## Na5FeCl8 in Cmmm
r2SCAN+U+rVV10 results
Fe 3d orbital occupancy per atom: 5.7
centroid of the occupied Fe 3d PDOS (E_VBM = 0): -5.70 eV
Cl 3p orbital occupancy per atom: 5.7
centroid of the occupied Cl 3p PDOS (E_VBM = 0): -1.19 eV

## strontium magnesium tantalate in P-3m1
r2SCAN results
Ta 5d orbital occupancy per atom: 2.4
centroid of the occupied Ta 5d PDOS (E_VBM = 0): -3.65 eV
O 2p orbital occupancy per atom: 5.1
centroid of the occupied O 2p PDOS (E_VBM = 0): -2.11 eV

## C15H18ClNO4S in P21
r2SCAN+rVV10 results
N 2p orbital occupancy per atom: 3.5
centroid of the occupied N 2p PDOS (E_VBM = 0): -5.15 eV
S 3p orbital occupancy per atom: 4.0
centroid of the occupied S 3p PDOS (E_VBM = 0): -2.07 eV
Cl 3p orbital occupancy per atom: 5.1
centroid of the occupied Cl 3p PDOS (E_VBM = 0): -2.92 eV

## Sr3YbMn2O8 in Amm2
r2SCAN+U results
O 2p orbital occupancy per atom: 5.1
DOS-weighted average of E − EF over occupied O 2p states: -3.28 eV

## C12H18Mn3N4O18 in P-1
r2SCAN+U+rVV10 results
N 2p orbital occupancy per atom: 3.4
centroid of the occupied N 2p PDOS (E_VBM = 0): -4.93 eV
H 1s orbital occupancy per atom: 0.4
centroid of the occupied H 1s PDOS (E_VBM = 0): -8.24 eV
Mn 3d orbital occupancy per atom: 5.2
centroid of the occupied Mn 3d PDOS (E_VBM = 0): -2.36 eV

## ScZnIn2 in Ama2
r2SCAN results
Sc 3d orbital occupancy per atom: 2.1
DOS-weighted average of E − EF over occupied Sc 3d states: -1.72 eV
Zn 3d orbital occupancy per atom: 10
DOS-weighted average of E − EF over occupied Zn 3d states: -7.48 eV
In 5s orbital occupancy per atom: 1.2
DOS-weighted average of E − EF over occupied In 5s states: -5.86 eV

## SrLa2TeO7 in P21/c
r2SCAN results
La 5d orbital occupancy per atom: 1.1
centroid of the occupied La 5d PDOS (E_VBM = 0): -2.11 eV
La 4f orbital occupancy per atom: 0.2
centroid of the occupied La 4f PDOS (E_VBM = 0): -1.19 eV
Te 5s orbital occupancy per atom: 0.7
centroid of the occupied Te 5s PDOS (E_VBM = 0): -8.71 eV

## KTlZnCl6 in P312
r2SCAN+rVV10 results
K 3p orbital occupancy per atom: 6.0
centroid of the occupied K 3p PDOS (E_VBM = 0): -10.98 eV
Tl 6s orbital occupancy per atom: 1.0
centroid of the occupied Tl 6s PDOS (E_VBM = 0): -5.61 eV
Tl 6p orbital occupancy per atom: 1.3
Zn 3d orbital occupancy per atom: 10

## Ba2Ag6ZnSn in R-3m
r2SCAN results
Sn 5s orbital occupancy per atom: 1.7
DOS-weighted average of E − EF over occupied Sn 5s states: -7.51 eV
Sn 5p orbital occupancy per atom: 3.7
DOS-weighted average of E − EF over occupied Sn 5p states: -2.36 eV

## Cu5InSi in P4/mmm
r2SCAN results
Si 3p orbital occupancy per atom: 3.5
DOS-weighted average of E − EF over occupied Si 3p states: -4.06 eV

## La3ZnAl2 in P-3m1
r2SCAN results
Al 3p orbital occupancy per atom: 2.0
DOS-weighted average of E − EF over occupied Al 3p states: -1.31 eV

## Li6MgH8 in Fm-3m
r2SCAN results
H 1s orbital occupancy per atom: 1.6
centroid of the occupied H 1s PDOS (E_VBM = 0): -1.75 eV

## Au2Zn in Cmcm
r2SCAN results
Au 5d orbital occupancy per atom: 9.8
DOS-weighted average of E − EF over occupied Au 5d states: -4.89 eV
Zn 3d orbital occupancy per atom: 10
DOS-weighted average of E − EF over occupied Zn 3d states: -7.86 eV

## CH4FMgNa3O7P2 in P21/m
r2SCAN+rVV10 results
H 1s orbital occupancy per atom: 0.5
centroid of the occupied H 1s PDOS (E_VBM = 0): -5.24 eV
C 2p orbital occupancy per atom: 3.6
centroid of the occupied C 2p PDOS (E_VBM = 0): -3.79 eV
P 3p orbital occupancy per atom: 1.2
centroid of the occupied P 3p PDOS (E_VBM = 0): -4.49 eV

## gold difluoride in Cmce
r2SCAN+rVV10 results
Au 5d orbital occupancy per atom: 9.2
centroid of the occupied Au 5d PDOS (E_VBM = 0): -2.68 eV
F 2p orbital occupancy per atom: 5.6
centroid of the occupied F 2p PDOS (E_VBM = 0): -4.73 eV

## C16H14BrNO2 in P21
r2SCAN+rVV10 results
N 2p orbital occupancy per atom: 3.6
centroid of the occupied N 2p PDOS (E_VBM = 0): -3.09 eV
Br 4p orbital occupancy per atom: 5.0
centroid of the occupied Br 4p PDOS (E_VBM = 0): -1.85 eV